First-principles data

the La2Si(110) surface [No. 140] was studied in r²SCAN (remark: perhaps lowered by a distortion), where its surface energy equals 0.93 J/m2.
Within r²SCAN, the pyrochlore gadolinium ruthenate(110) surface is found to have a surface energy of 1.41 J/m2.
Within r²SCAN, the (100) surface of BiScO4 [I41/a] is found to have a surface energy of 0.55 J/m2.
the Al4Si13C15PN3(10-10) surface [No. 143] was studied in r²SCAN, where its surface energy equals 2.94 J/m2.
the Hf2Zr7N10(0001) surface [No. 166] was studied in r²SCAN, where its surface energy equals 0.40 J/m2.
the corundum-type dicobalt trioxide(10-14) surface (spin polarization neglected) was studied in r2SCAN+U, where its surface energy equals 2.73 J/m2.
Within r2SCAN+rVV10, the Mg3SiPo(0001) surface [No. 166] is found to have a surface energy of 0.12 J/m2.
The (111) surface of YCuI4 [P4/nbm] was studied in r2SCAN+D4, where its surface energy equals 0.13 J/m2.
The (131) surface of CaIn2Se4 [Fddd] was studied in r2SCAN+rVV10, where its surface energy equals 0.52 J/m2.
the Sc15Ru8IrPt7Si(201) surface [No. 8] was studied in GGA-PBEsol, where its surface energy equals 2.09 J/m2.
the Li2Ga2SiTe2S4(110) surface [No. 122] was studied in r²SCAN, where its surface energy equals 0.44 J/m2.
the anhydrous magnesium chloride(310) surface [No. 136] was studied in r²SCAN (remark: perhaps lowered by a distortion), where its surface energy equals 0.30 J/m2.
Within r²SCAN, the Lu3Mg2GaHf2O12(001) surface [No. 142] (remark: may be polar) is found to have a surface energy of 1.56 J/m2.
Within r²SCAN, the (112) surface of Pd2Pt3Al2 [Ibam] is found to have a surface energy of 1.70 J/m2.
Within r2SCAN+rVV10, the SrBiO2Cl(110) surface [No. 107] is found to have a surface energy of 0.90 J/m2.
the rubidium calcium trichloride(101) surface [No. 62] was studied in r2SCAN+rVV10, where its surface energy equals 0.34 J/m2.
Within r²SCAN, the (511) surface of Pr4MgNi [F-43m] (no spin) is found to have a surface energy of 0.95 J/m2.
Within r2SCAN+rVV10, the Li3Al3SiTe4Se4(110) surface [No. 3] is found to have a surface energy of 0.52 J/m2.
the Mn9Cu2Al5(100) surface [No. 123] was studied in r²SCAN, where its surface energy equals 1.67 J/m2.
the Ba4NbBi4(110) surface [No. 137] was studied in r2SCAN+rVV10, where its surface energy equals 0.37 J/m2.
Within r²SCAN, the (130) surface of Hf3Pt3GaSn2 [Imm2] is found to have a surface energy of 1.82 J/m2.
The (310) surface of RbBa7Sc4Nb4O24 [P-43m] was studied in GGA-PBEsol, where its surface energy equals 1.16 J/m2.
The (001) surface of C3Bi2Se2 [C2/m] was studied in r²SCAN, where its surface energy equals 0.04 J/m2.
Within r²SCAN, the sulvanite-type copper tantalum sulfide(100) surface [No. 215] (remark: may be polar) is found to have a surface energy of 0.71 J/m2.
Within r²SCAN, the Y2AuAlO5(11-21) surface [No. 157] (remark: may be polar) is found to have a surface energy of 1.18 J/m2.
Within r2SCAN+rVV10, the Zn5In4As4Te5(010) surface [No. 36] is found to have a surface energy of 0.40 J/m2.
Within r²SCAN, the Ni5Be6(100) surface [No. 71] (spin polarization neglected) is found to have a surface energy of 2.35 J/m2.
Within r²SCAN, the Y3Ni2RhSb3(001) surface [No. 119] (spin polarization neglected) is found to have a surface energy of 1.10 J/m2.
Within GGA-PBEsol, the ZrPt5Al(711) surface [No. 12] is found to have a surface energy of 1.98 J/m2.
the Pt3BiSb2(130) surface [No. 63] was studied in GGA-PBEsol, where its surface energy equals 0.75 J/m2.
Within r2SCAN+rVV10, the (041) surface of Cu2HgZn5Al2Te10 [C2] is found to have a surface energy of 0.49 J/m2.
the Sr3AsBr3(210) surface [No. 221] was studied in r²SCAN, where its surface energy equals 0.48 J/m2.